{"compound": "Hf2ZrSb", "space_group": "Cmcm", "method": "DFT-r2SCAN", "colour CIELAB (L*)": 74, "colour CIELAB (a*)": 5, "colour CIELAB (b*)": 4, "colour CIELAB (C*)": 6}
{"compound": "LaY3Co2", "space_group": "C2/m, #12", "method": "DFT-r2SCAN", "magnetisation [T]": 0.051, "spin polarisation at Fermi level [%]": 23}
{"compound": "ZnVMoO4", "space_group": "C2/c, #15", "method": "r²SCAN+U", "hole mass (at 12° from the normal to the bc plane) [m_e]": 2.0, "hole mass (along b) [m_e]": 2.5, "hole mass (at 12° from c) [m_e]": 2.6}
{"compound": "Pb3Zn3V2TeO14", "space_group": "P321, #150", "method": "r²SCAN shifted to the HSE06 gap", "onset of direct absorption at 1 per μm [eV]": 4.78, "calculated onset above band gap [eV]": 0.47, "onset of direct absorption at 10 per μm [eV]": 4.85, "direct absorption at 589 nm [per μm]": 0.00, "efficiency of an ideal solar cell 0.5 μm thick by direct absorption [%]": 0.0}
{"compound": "Ag2PO4", "space_group": "P-1, #2", "method": "DFT-r2SCAN", "bulk modulus [GPa]": 63}
{"compound": "C6H22N2O6P2", "space_group": "P21/c", "method": "DFT-HSE06", "calculated band gap [eV]": 8.24}
{"compound": "CuIn4", "space_group": "I4/mmm, #139", "method": "DFT-r2SCAN", "absorption of a small sphere in water (400 to 700 nm) [μm²/μm³]": 6.5, "absorption of a small sphere in water (700 to 1350 nm) [μm²/μm³]": 2.0}
{"compound": "C9H7NS", "space_group": "P212121, #19", "method": "r²SCAN+rVV10 shifted to the HSE06 gap", "refractive index at 589 nm (along a)": 1.96, "refractive index at 589 nm (along b)": 2.01, "refractive index at 589 nm (along c)": 2.04}
{"compound": "Y2RhAl4Ge2", "space_group": "I4/mmm", "method": "DFT-r2SCAN", "mean Bader charge (Y) [e]": 1.54, "mean Bader charge (Rh) [e]": -4.79, "mean Bader charge (Al) [e]": 1.52, "mean Bader charge (Ge) [e]": -2.18}
{"compound": "TlY2F7", "space_group": "Cmmm", "method": "DFT-HSE06", "calculated least direct gap [eV]": 6.93, "calculated band gap with spin-orbit coupling [eV]": 6.34, "calculated least direct gap with spin-orbit coupling [eV]": 6.65}
{"compound": "CsCl5", "space_group": "C2/m", "method": "r²SCAN+rVV10", "distance to the next valence band [eV]": 0.01}
{"compound": "Rb2LiLa(BO3)2", "space_group": "P21/c, #14", "method": "DFT-r2SCAN", "bulk over shear modulus": 2.26, "longitudinal sound speed [km/s]": 4.77, "transverse sound speed [km/s]": 2.52, "mean sound speed [km/s]": 2.81, "Debye temperature [K]": 339, "minimum lattice thermal conductivity [W/(m K)]": 0.90}
{"compound": "Sr2NiZrO6", "space_group": "Fm-3m, #225", "method": "r²SCAN+U", "mean electron mass [electron masses]": 0.47}
{"compound": "SrCoGe2", "space_group": "Cmcm, #63", "method": "DFT-r2SCAN", "energy of formation [eV per atom]": -0.38}
{"compound": "SrCa2Mg2In2", "space_group": "R-3m", "method": "DFT-r2SCAN", "mean Bader charge (Sr) [e]": 1.33, "mean Bader charge (Ca) [e]": 1.26, "mean Bader charge (Mg) [e]": 1.10, "mean Bader charge (In) [e]": -3.02}
{"compound": "V12Al3As", "space_group": "Pmmm, #47", "method": "DFT-r2SCAN", "energy of formation [eV per atom]": -0.26}
{"compound": "C9H8O4", "space_group": "P-1, #2", "method": "r²SCAN+rVV10", "electrons per atom (filled shells, C 2p)": 2.6, "band centre from the valence band top (filled shells, C 2p) [eV]": -4.85, "electrons per atom (filled shells, H 1s)": 0.7, "band centre from the valence band top (filled shells, H 1s) [eV]": -5.33, "electrons per atom (filled shells, O 2p)": 4.4, "band centre from the valence band top (filled shells, O 2p) [eV]": -3.94}
{"compound": "Ba2BiTcO6", "space_group": "I4/m, #87", "method": "DFT-r2SCAN", "net moment [μB per atom]": 0.00}
{"compound": "CaInTe2", "space_group": "P4/mmm, #123", "method": "r²SCAN+rVV10", "daylight through a 10 nm film [%]": 43, "width of hyperbolic range [eV]": 0.20, "mean interband ε2 from 800 to 2500 nm": 0.06}
{"compound": "Sr2MgPd4Al3", "space_group": "P-4m2, #115", "method": "DFT-r2SCAN", "absorption of a small sphere in water (400 to 700 nm) [μm²/μm³]": 38, "absorption of a small sphere in water (700 to 1350 nm) [μm²/μm³]": 3.7}
{"compound": "Mn2Co2NiIrAl2", "space_group": "P-4m2, #115", "method": "DFT-r2SCAN", "absorption of a small sphere in water (400 to 700 nm) [μm²/μm³]": 11, "absorption of a small sphere in water (700 to 1350 nm) [μm²/μm³]": 5.7}
{"compound": "NO2F", "space_group": "P21/c", "method": "r²SCAN+rVV10", "mean electron mass [electron masses]": 5.20}
{"compound": "Sr2NiRuO6", "space_group": "Fm-3m", "method": "r²SCAN+U", "mean Bader charge (Sr) [e]": 1.65, "mean Bader charge (Ni) [e]": 1.42, "mean Bader charge (Ru) [e]": 2.23, "mean Bader charge (O) [e]": -1.16}
{"compound": "Y2NS", "space_group": "R-3m", "method": "DFT-r2SCAN", "energy of formation [eV per atom]": -2.10}
{"compound": "CrCo2", "space_group": "Cmcm, #63", "method": "DFT-r2SCAN", "remark": "metallic, and in good metals electrons carry most of the heat", "bulk over shear modulus": 1.48, "longitudinal sound speed [km/s]": 5.65, "transverse sound speed [km/s]": 3.37, "mean sound speed [km/s]": 3.73, "Debye temperature [K]": 498, "minimum lattice thermal conductivity [W/(m K)]": 1.4}
{"compound": "ZrNiGa5", "space_group": "P4/mmm, #123", "method": "DFT-r2SCAN", "elastic constant (C11) [GPa]": 193, "elastic constant (C12) [GPa]": 45.0, "elastic constant (C13) [GPa]": 86.2, "elastic constant (C33) [GPa]": 180, "elastic constant (C44) [GPa]": 32.5, "elastic constant (C66) [GPa]": 50.4}
{"compound": "Bi5TiNbWO15", "space_group": "C2", "method": "DFT-r2SCAN", "field gradient Vzz (Ti) [×10²¹ V/m²]": 3.14, "field gradient's asymmetry (Ti)": 0.68, "quadrupole coupling size (Ti) [MHz]": 18.7, "highest NQR line (Ti) [MHz]": 3.82, "field gradient Vzz (Nb) [×10²¹ V/m²]": 5.06, "field gradient's asymmetry (Nb)": 0.33}
{"compound": "CeNiSnH", "space_group": "Pnma, #62", "method": "DFT-r2SCAN", "wavelength (dip in reflectance) [nm]": 420, "reflectance (dip in reflectance) [%]": 41}
{"compound": "Er2Ni2Pb", "space_group": "Cmmm", "method": "DFT-r2SCAN", "electrons per atom (filled shells, Pb 6p)": 2.9, "band centre from the Fermi level (filled shells, Pb 6p) [eV]": -2.55}
{"compound": "LaSnF7", "space_group": "P21/c, #14", "method": "DFT-r2SCAN", "nearest neighbours (Sn–F) [Å]": 1.97, "nearest neighbours (La–F) [Å]": 2.32}
{"compound": "KLiCrO4", "space_group": "Pna21, #33", "method": "DFT-r2SCAN", "mean electron mass [electron masses]": 14.00}
{"compound": "CeU3Np2S6", "space_group": "C2/m, #12", "method": "DFT-r2SCAN", "net moment [μB per atom]": 0.10}